Q: What does LAK give for a Re-on-Ir substitution in rutile-type IrO$_{2}$ (1-in-8 replacement) (remark: doubtful: it includes the strain energy of another functional's geometry)?
A: The substitution energy E$_{sub}$ is -2.2 eV.